Simulation summary

SrZr0.25Ti0.75O3/K0.5Ag0.5NbO3 interface, coherently strained to (001)-oriented SrTiO3
functional: a dielectric-dependent hybrid + SOC
remark: this method failed a lab check: barrier for electrons
electron barrier from the first layer into the second: -0.606 eV

In0.1875Al0.8125As/InP interface, coherently strained to (110)-oriented InP
functional: HSE06 + SOC
electron barrier from the first layer into the second: -0.521 eV
hole barrier from the first layer into the second: 0.121 eV
calculated first layer's gap: 1.78 eV
calculated second layer's gap: 1.38 eV

Zn0.75Mg0.25S0.5625Te0.4375/ZnS0.1875Se0.8125 interface, coherently strained to (001)-oriented GaAs
functional: HSE06 + SOC
electron barrier from the first layer into the second: -0.227 eV
hole barrier from the first layer into the second: 0.491 eV
calculated first layer's gap: 2.13 eV
calculated second layer's gap: 2.40 eV

GaAs/In0.1875Al0.0625Ga0.75As0.8125P0.1875 interface, coherently strained to (001)-oriented GaAs
functional: HSE06 + SOC
electron barrier from the first layer into the second: -0.0315 eV
hole barrier from the first layer into the second: 0.0560 eV
calculated first layer's gap: 1.30 eV
calculated second layer's gap: 1.33 eV

Si0.46875Ge0.40625Sn0.125/Ge interface, coherently strained to (110)-oriented Ge
functional: HSE06 + SOC
electron barrier from the first layer into the second: 0.122 eV
hole barrier from the first layer into the second: -0.194 eV
calculated first layer's gap: 0.789 eV
calculated second layer's gap: 0.716 eV

AlAs0.5625Sb0.4375/AlSb interface, coherently strained to (001)-oriented AlAs0.3125Sb0.6875
functional: HSE06 + SOC
electron barrier from the first layer into the second: 0.264 eV
hole barrier from the first layer into the second: -0.367 eV
calculated first layer's gap: 1.40 eV
calculated second layer's gap: 1.29 eV

In0.5Ga0.5Sb/In0.875Ga0.125As0.4375Sb0.5625 interface, coherently strained to (110)-oriented InP0.375Sb0.625
functional: HSE06 + SOC
remark: a layer has next to no gap
electron barrier from the first layer into the second: -0.452 eV
hole barrier from the first layer into the second: 0.222 eV
calculated first layer's gap: 0.273 eV
calculated second layer's gap: 0.0425 eV

InAs/Hg0.375Zn0.125Cd0.5Se0.5625Te0.4375 interface, coherently strained to (110)-oriented GaSb
functional: HSE06 + SOC
remark: this method failed a lab check: barrier for electrons
electron barrier from the first layer into the second: 0.295 eV

Ba0.5Sr0.5TiO3/SrZr0.25Ti0.75O3 interface, coherently strained to (001)-oriented NdGaO3
functional: a dielectric-dependent hybrid + SOC
remark: this method failed a lab check: barrier for electrons
electron barrier from the first layer into the second: 0.0982 eV

Cd0.1875Zn0.8125O/Cd0.25Zn0.75O on Cd0.1875Zn0.8125O(0001)
functional: HSE06 + SOC
electron barrier from the first layer into the second: -0.0862 eV
calculated first layer's gap: 1.96 eV
calculated second layer's gap: 1.90 eV

Al0.9375Ga0.0625As0.625P0.375/Al0.5Ga0.5As0.375P0.625 interface, coherently strained to (001)-oriented GaP
functional: HSE06 + SOC
electron barrier from the first layer into the second: 0.206 eV
hole barrier from the first layer into the second: -0.0682 eV
calculated first layer's gap: 1.77 eV
calculated second layer's gap: 1.91 eV

AlAs/AlAs0.8125Sb0.1875 interface, coherently strained to (001)-oriented AlAs0.8125Sb0.1875
functional: HSE06 + SOC
electron barrier from the first layer into the second: 0.0538 eV
hole barrier from the first layer into the second: -0.249 eV
calculated first layer's gap: 1.84 eV
calculated second layer's gap: 1.65 eV

In0.125Al0.875As/GaSb interface, coherently strained to (001)-oriented InAs0.0625P0.9375
functional: HSE06 + SOC
electron barrier from the first layer into the second: 0.196 eV
hole barrier from the first layer into the second: -1.20 eV
calculated first layer's gap: 1.66 eV
calculated second layer's gap: 0.658 eV

SrSnO3/KTaO3 on BaTiO3(001)
functional: a dielectric-dependent hybrid + SOC
remark: this method failed a lab check: barrier for electrons
electron barrier from the first layer into the second: -0.310 eV

In0.6875Al0.0625Ga0.25P0.625Sb0.375/In0.625Al0.125Ga0.25As interface, coherently strained to (001)-oriented InAs0.6875P0.3125
functional: HSE06 + SOC
electron barrier from the first layer into the second: -0.343 eV
hole barrier from the first layer into the second: 0.185 eV
calculated first layer's gap: 0.697 eV
calculated second layer's gap: 0.539 eV

GaN/In0.125Ga0.875N interface, coherently strained to (0001)-oriented GaN
functional: HSE06 + SOC
electron barrier from the first layer into the second: -0.339 eV
calculated first layer's gap: 3.22 eV
calculated second layer's gap: 2.75 eV

Al0.9375Ga0.0625As/GaAs interface, coherently strained to (001)-oriented GaAs
functional: HSE06 + SOC
electron barrier from the first layer into the second: -0.117 eV
hole barrier from the first layer into the second: -0.547 eV
calculated first layer's gap: 1.97 eV
calculated second layer's gap: 1.30 eV

In0.9375Ga0.0625P/In0.6875Al0.3125As interface, coherently strained to (001)-oriented In0.625Al0.375As
functional: HSE06 + SOC
electron barrier from the first layer into the second: -0.0433 eV
hole barrier from the first layer into the second: -0.250 eV
calculated first layer's gap: 1.28 eV
calculated second layer's gap: 0.990 eV

AlAs0.625Sb0.375/AlAs0.8125Sb0.1875 interface, coherently strained to (001)-oriented AlAs0.8125Sb0.1875
functional: HSE06 + SOC
electron barrier from the first layer into the second: -0.0801 eV
hole barrier from the first layer into the second: 0.286 eV
calculated first layer's gap: 1.44 eV
calculated second layer's gap: 1.65 eV

MgS0.125Te0.875/MgTe interface, coherently strained to (001)-oriented MgS0.125Te0.875
functional: HSE06 + SOC
electron barrier from the first layer into the second: 0.251 eV
hole barrier from the first layer into the second: -0.0347 eV
calculated first layer's gap: 2.80 eV
calculated second layer's gap: 3.02 eV

GaAs0.25Sb0.75/AlAs0.25Sb0.75 interface, coherently strained to (001)-oriented GaSb
functional: HSE06 + SOC
electron barrier from the first layer into the second: 0.557 eV
hole barrier from the first layer into the second: 0.499 eV
calculated first layer's gap: 0.325 eV
calculated second layer's gap: 1.38 eV

β-Ga2O3/β-In0.25Ga1.75O3 on β-Al0.5In0.5GaO3(010)
functional: a dielectric-dependent hybrid + SOC
electron barrier from the first layer into the second: -0.166 eV
calculated first layer's gap: 4.80 eV
calculated second layer's gap: 4.71 eV

InAs0.125P0.875/In0.625Ga0.375As0.625P0.375 interface, coherently strained to (001)-oriented InP
functional: HSE06 + SOC
electron barrier from the first layer into the second: -0.129 eV
hole barrier from the first layer into the second: -0.234 eV
calculated first layer's gap: 1.23 eV
calculated second layer's gap: 0.871 eV

Zn0.5Cd0.5Se/Zn0.25Cd0.125Mg0.625Se on InP(001)
functional: HSE06 + SOC
electron barrier from the first layer into the second: 0.592 eV
hole barrier from the first layer into the second: 0.474 eV
calculated first layer's gap: 1.75 eV
calculated second layer's gap: 2.82 eV